DFT results

## O vacancy near the interface of SiO2 deposited on the polar faces of Al0.25Ga0.75N, 1.1 Å into the amorphous SiO2 from interface 2, the N face, (000-1), of Al0.25Ga0.75N against SiO2, total charge 0, reaction: Si-Si + H2O → Si-OH + H-Si
RPBE results
remark: one path at one site in one model; the bonds that change differ from those named; an end point may not be fully relaxed; more than one step, with one saddle converged; the path dips below its end; not checked against measurements
activation energy of the reverse reaction: 1.88 eV